Calculated properties

According to DFT (r2SCAN), Ga1 Ru2 Y2 (Immm, no. 71) has a L* of 77, a CIELAB a* of -1, a CIELAB yellow-blue coordinate b* of -1 and a chroma (C*ab) of 1.
According to DFT (r2SCAN), magnesium gallium sulfide (MgGa2S4) (I-42m, no. 121) has an energy above hull (E_hull) of 23 meV/atom, a cohesion energy of 3.80 eV atom⁻¹ and a crystallographic density Dx of 3.15 g/cm^3.
At the DFT (r2SCAN) level, AgSeS (P2/m) shows a L* of 42, a CIELAB a* of 14, a CIELAB yellow-blue coordinate b* of -5 and a chroma (C*ab) of 15.
According to DFT (r2SCAN), Gd1 H6 Na1 Rh1 (F-43m, no. 216) has a volume-specific absorption cross-section σ_abs/V of a small sphere in H₂O (400–700 nm) of 15 μm²/μm³ and a volume-specific absorption cross-section σ_abs/V of a small sphere in H₂O (700–1350 nm) of 20 μm²/μm³.
At the r²SCAN+rVV10 level, As1 Sb3 Se2 Y6 (C2/m, no. 12) shows an average interband contribution to Im(ε) in the 800–2500 nm range of 1.6.
According to DFT (r2SCAN), Mg7 Sn1 (P-6m2, no. 187) has a (ρλ)_max (worst transport axis) of 13.7 ×10⁻¹⁶ Ω m².
According to DFT (r2SCAN), YPdAu2 (Pmmn) has a (ρλ)_max (worst transport axis) of 21.2 ×10⁻¹⁶ Ω m².
According to DFT (r2SCAN), scheelite-type CsRuO4 (I41/a) has a Néel temperature TN of 3.4 K, a molecular-field ordering temperature of 6.7 K and a Curie-Weiss temperature θCW of -5.8 K.